Simulation summary

amorphous In-Ga mixed oxide with a molar In-to-Ga ratio of 1:5, Ga atom (neighbours O at 1.93, 1.93, 1.95, 1.97 and 2.25 Å; H at 1.89 Å; nearest metal Ga at 2.97 Å; 1.89 Å from the defect) at interstitial H (charge -1; as H on metal; nearest metals Ga at 1.9 Å, In at 1.9 Å, Ga at 3.0 Å, Ga at 3.2 Å and Ga at 3.5 Å)
functional: DFT (r2SCAN)
remark: not checked against measurements; a learned potential made the glass; usually not the lowest form at this charge; without the cell's charged background, about 0.2 eV higher per unit of positive charge; with the core hole its sign may differ
Ga 1s binding energy shift in the initial-state approximation, relative to the Ga mean in the pristine film: 0.27 eV
defect-induced initial-state shift in the Ga 1s binding energy of the same atom: 0.33 eV

amorphous Ga-Zn mixed oxide with a molar Ga-to-Zn ratio of 5:1, Ga atom (bonded to 6 O; to 5 O without the defect; 2.61 Å from the defect) at interstitial H (charge -1; as a hydroxyl; nearest metals Zn at 2.2 Å, Ga at 2.6 Å, Ga at 2.7 Å, Ga at 2.8 Å and Ga at 2.9 Å)
functional: DFT (r2SCAN)
remark: not checked against measurements; a learned potential made the glass; metals trap two of the electrons; includes a lasting rearrangement of the glass; without the cell's charged background, about 0.2 eV higher per unit of positive charge; with the core hole its sign may differ
Ga 1s binding energy shift in the initial-state approximation, relative to the Ga mean in the pristine film: -0.25 eV
defect-induced initial-state shift in the Ga 1s binding energy of the same atom: -0.31 eV

amorphous Ga-Zn mixed oxide with a molar Ga-to-Zn ratio of 2:1, Ga atom (bonded to 4 O; 4.00 Å from the defect) at interstitial H (charge +1; as a hydroxyl; nearest metals Ga at 2.3 Å, Zn at 2.6 Å, Zn at 2.6 Å, Ga at 3.0 Å and Zn at 3.3 Å)
functional: DFT (r2SCAN)
remark: not checked against measurements; a learned potential made the glass; without the cell's charged background, about 0.2 eV higher per unit of positive charge; with the core hole its sign may differ
Ga 1s binding energy shift in the initial-state approximation, relative to the Ga mean in the pristine film: -0.40 eV
defect-induced initial-state shift in the Ga 1s binding energy of the same atom: -0.05 eV